DFT results

Calculations on La on C's site in 3C-SiC in F-43m (charge +3, La relaxed off the site) with HSE (remark: from a small supercell, whose images affect the defect strongly) yield an on-site force constant of La (softest direction) of 9.1 eV/Å², an on-site force constant of La (intermediate direction) of 22.6 eV/Å² and an on-site force constant of La (stiffest direction) of 31.5 eV/Å².
Calculations on Ga-site La (La_Ga) in zinc-blende AsGa (charge q = 0, with off-site relaxation of La) with GGA-PBEsol (remark: from a small supercell, whose images affect the defect strongly) yield an on-site force constant of La (softest direction) of 3.3 eV/Å², an on-site force constant of La (intermediate direction) of 12.0 eV/Å² and an on-site force constant of La (stiffest direction) of 12.0 eV/Å².